Simulation summary

With DD-RSH-CAM, we obtain for Sc substituting for Hf in monoclinic hafnium dioxide (P2_1/c) a distance from the Sc atom to its nearest neighbour, O (charge -1) of 2.05 Å and a displacement of the Sc atom from the lattice site (charge -1) of 0.03 Å.

Calculations on Sc substituting for Ce in ceria (cerium(IV) oxide) (Fm-3m) with r²SCAN yield a distance from the Sc atom to its nearest neighbour, O (charge +2) of 2.08 Å, a displacement of the Sc atom from the lattice site (charge +2) of 0.40 Å, a distance from the Sc atom to its nearest neighbour, O (charge +1) of 2.09 Å and a displacement of the Sc atom from the lattice site (charge +1) of 0.38 Å.